DFT results

Within rev-vdW-DF2, an ordered monolayer of the alkyne C14H26 (R-C≡CH → RCC* + ½ H2, R = dodecyl) on clean W(110) (4.72 molecules per square nanometre, with 1 in the computational cell) is found to have a number of gauche defects in the chains of 0 per cell, a mean number of adsorbate–substrate bonds of 6 per molecule and a mean bond length between adsorbate C and surface W of 2.23 Å.
Within rev-vdW-DF2, an ordered monolayer of the phosphonic acid C4H11O3P (R-PO(OH)2 → RPO3H* + H*, R = butyl, H* on a surface anion) on clean (111) facet of Cu2O (4.84 molecules per square nanometre, with 3 in the computational cell) (remark: a non-stoichiometric surface may be more stable; not every molecule is bonded to the surface; protons moved, so the layer isn't quite the equation's product; includes a rearrangement of the surface) is found to have a number of gauche defects in the chains of 0 per cell, a mean number of adsorbate–substrate bonds of 1 per molecule and a mean bond length between adsorbate O and surface Cu of 2.02 Å.
Within rev-vdW-DF2, an ordered monolayer of the sulfonic acid C12H26O3S (R-SO3H → RSO3* + ½ H2, R = dodecyl) on clean Ru(0001) (3.97 molecules per square nanometre, with 1 in the computational cell) is found to have a number of gauche defects in the chains of 0 per cell, a mean number of adsorbate–substrate bonds of 3 per molecule and a mean bond length between adsorbate O and surface Ru of 2.22 Å.
Within rev-vdW-DF2, an ordered monolayer of the phosphonic acid C12H24F3O3P (R-PO(OH)2 → RPO3H* + ½ H2, R = 12,12,12-trifluorododecyl) on clean Cu(111) (4.55 molecules per square nanometre, with 1 in the computational cell) is found to have a number of gauche defects in the chains of 0 per cell, a mean number of adsorbate–substrate bonds of 2 per molecule and a mean bond length between adsorbate O and surface Cu of 2.08 Å.
Within rev-vdW-DF2, an ordered monolayer of the amine C8H19N (R-NH2 → RNH2*, R = octyl) on pristine m-WO3(001) (3.69 molecules per square nanometre, with 2 in the computational cell) is found to have a number of gauche defects in the chains of 0 per cell, a mean number of adsorbate–substrate bonds of 1 per molecule and a mean bond length between adsorbate N and surface W of 2.34 Å.
An ordered monolayer of the carboxylic acid C9H18O2 (R-COOH → RCOO* + H*, R = octyl, H* on a surface anion) on bare (0001) surface of α-Al2O3 (2.56 molecules per square nanometre, with 1 in the computational cell) was studied in rev-vdW-DF2, where its number of gauche defects in the chains equals 0 per cell, its mean number of adsorbate–substrate bonds equals 2 per molecule and its mean bond length between adsorbate O and surface Al equals 1.89 Å.
Within rev-vdW-DF2, an ordered monolayer of the phosphonic acid C6H6F9O3P (R-PO(OH)2 → RPO3H* + ½ H2, R = 1H,1H,2H,2H-perfluorohexyl) on clean Mo(110) (2.38 molecules per square nanometre, with 1 in the computational cell) is found to have a number of gauche defects in the chains of 0 per cell, a mean number of adsorbate–substrate bonds of 3 per molecule and a mean bond length between adsorbate O and surface Mo of 2.21 Å.
Within rev-vdW-DF2, an ordered monolayer of the phosphonic acid C18H39O3P (R-PO(OH)2 → RPO3H* + H*, R = octadecyl, H* on a surface anion) on bare anatase TiO2(101) (3.45 molecules per nm², 2 per cell) is found to have a number of gauche defects in the chains of 0 per cell, a mean number of adsorbate–substrate bonds of 1.5 per molecule and a mean bond length between adsorbate O and surface Ti of 2.00 Å.
Within rev-vdW-DF2, an ordered monolayer of the phosphonic acid C11H25O4P (R-PO(OH)2 → RPO3H* + ½ H2, R = 11-hydroxyundecyl) on clean Co(0001) (3.17 molecules per square nanometre, with 1 in the computational cell) is found to have a number of gauche defects in the chains of 0 per cell, a mean number of adsorbate–substrate bonds of 2 per molecule and a mean bond length between adsorbate O and surface Co of 2.00 Å.
An ordered monolayer of the phosphonic acid C8H19O3P (R-PO(OH)2 → RPO3H* + ½ H2, R = octyl) on clean Au(111) (3.43 molecules per square nanometre, with 1 in the computational cell) was studied in rev-vdW-DF2 (remark: without the herringbone reconstruction), where its number of gauche defects in the chains equals 0 per cell, its mean number of adsorbate–substrate bonds equals 2 per molecule and its mean bond length between adsorbate O and surface Au equals 2.28 Å.
Within rev-vdW-DF2, an ordered monolayer of the carboxylic acid C19H38O2 (R-COOH → RCOO* + ½ H2, R = octadecyl) on bare Ta(110) (3.72 molecules per nm², 2 per cell) (remark: a carboxylate has bent over, and binds through its carbon too) is found to have a number of gauche defects in the chains of 0 per cell, a mean number of adsorbate–substrate bonds of 5.5 per molecule, a mean bond length between adsorbate O and surface Ta of 2.22 Å and a mean bond length between adsorbate C and surface Ta of 2.51 Å.
An ordered monolayer of the thiol C11H24OS (R-SH → RS* + H*, R = 11-hydroxyundecyl, H* on a surface anion) on pristine m-HfO2(001) (3.79 molecules per square nanometre, with 1 in the computational cell) was studied in rev-vdW-DF2, where its number of gauche defects in the chains equals 0 per cell, its mean number of adsorbate–substrate bonds equals 2 per molecule and its mean bond length between adsorbate S and surface Hf equals 2.79 Å.
An ordered monolayer of the thiol C4H10S (R-SH → RS* + H*, R = butyl, H* on a surface anion) on bare rutile SnO2(110) (4.66 molecules per square nanometre, with 2 in the computational cell) was studied in rev-vdW-DF2 (remark: sensitive to the slab's thickness; the slab's gap closes, so charge may pass between its sides), where its number of gauche defects in the chains equals 0 per cell, its mean number of adsorbate–substrate bonds equals 1 per molecule and its mean bond length between adsorbate S and surface Sn equals 2.53 Å.
Within rev-vdW-DF2, an ordered monolayer of the carboxylic acid C13H26O2 (R-COOH → RCOO* + ½ H2, R = dodecyl) on clean (100) facet of TiN (3.74 molecules per square nanometre, with 1 in the computational cell) is found to have a number of gauche defects in the chains of 0 per cell, a mean number of adsorbate–substrate bonds of 2 per molecule and a mean bond length between adsorbate O and surface Ti of 2.08 Å.
An ordered monolayer of the alkene C20H40 (Si-H* + R-CH=CH2 → Si-CH2CH2R*, R = octadecyl) on H-passivated Si(111) surface with one H per top-layer Si (3.13 molecules per square nanometre, with 2 in the computational cell) was studied in rev-vdW-DF2, where its number of gauche defects in the chains equals 0 per cell, its mean number of adsorbate–substrate bonds equals 1 per molecule and its mean bond length between adsorbate C and surface Si equals 1.92 Å.
An ordered monolayer of the aminosilane C16H37NSi (O-H* + R-SiMe2(NMe2) → O-SiMe2R* + HNMe2, R = dodecyl) on α-quartz SiO2(0001) with 9.7 geminal silanols per nm² (3.25 molecules per nm², 2 per cell) was studied in rev-vdW-DF2, where its number of gauche defects in the chains equals 0 per cell, its mean number of adsorbate–substrate bonds equals 1 per molecule and its mean bond length between adsorbate Si and surface O equals 1.69 Å.
Within rev-vdW-DF2, an ordered monolayer of the silanetriol C11H26O3Si (O-H* + R-Si(OH)3 → O-Si(OH)2R* + H2O, R = undecyl) on (0001) surface of β-Si3N4 with OH and NH coverages of 6.0 and 6.0 nm⁻² (2 molecules per square nanometre, with 1 in the computational cell) (remark: the silanes aren't cross-linked) is found to have a number of gauche defects in the chains of 0 per cell, a mean number of adsorbate–substrate bonds of 1 per molecule and an adsorbate silicon to surface oxygen bond length of 1.69 Å.